Calculated properties

aqueous cleavage of the Si-O bond of C6H18O3Si3 (SMILES C[Si]1(C)O[Si](C)(C)[O:2][Si:1](C)(C)O1, between its mapped atoms) by OH⁻, 3 further explicit waters, etchant at 1 mol/L, associative path; r2SCAN-D4/SMD//B3LYP-D4 (remark: this method missed its lab check); overall free-energy barrier ΔG‡ (25 °C, largest climb from the reactants or any earlier minimum): 67.7 kJ/mol; lg(k/s⁻¹) per bond from Eyring theory at 25 °C and c(etchant) = 1 mol/L: 0.9